Calculated properties

Ca<sub>2</sub>Hf<sub>7</sub>O<sub>16</sub> (R-3)
functional: r²SCAN
magnetic moment per atom: 0.00 Bohr magnetons per atom

Sr<sub>3</sub>WO<sub>6</sub> (P2<sub>1</sub>/c)
functional: r2SCANh
magnetic moment per atom: 0.00 Bohr magnetons per atom

orthorhombic LaBO<sub>3</sub>
functional: r2SCAN+rVV10
magnetic moment per atom: 0.00 Bohr magnetons per atom

K2ZnGe2O6 (C2221)
functional: r²SCAN
magnetic moment per atom: 0.00 Bohr magnetons per atom

Ho<sub>2</sub>AlS (R-3m)
functional: r2SCAN+rVV10
remark: 4f moments left out
magnetic moment per atom: 0.00 Bohr magnetons per atom

CuCdAlTe<sub>3</sub> (Cm)
functional: HSE06
magnetic moment per atom: 0.00 Bohr magnetons per atom

sulphotsumoite (Bi<sub>3</sub>Te<sub>2</sub>S)
functional: vdW-DF-cx
magnetic moment per atom: 0.00 Bohr magnetons per atom

Sc<sub>3</sub>IrAl<sub>3</sub>Ge<sub>2</sub> (P-62m)
functional: r²SCAN
magnetic moment per atom: 0.00 Bohr magnetons per atom

La<sub>2</sub>PtZn (Fm-3m)
functional: r²SCAN
magnetic moment per atom: 0.00 Bohr magnetons per atom

Cu4TeS3 (Pmn21)
functional: r²SCAN
magnetic moment per atom: 0.00 Bohr magnetons per atom

Te2Se3Br (P-1)
functional: r2SCAN+rVV10
magnetic moment per atom: 0.00 Bohr magnetons per atom

MnP2O6 (C2/c)
functional: r2SCAN+U
magnetic moment per atom: 0.00 Bohr magnetons per atom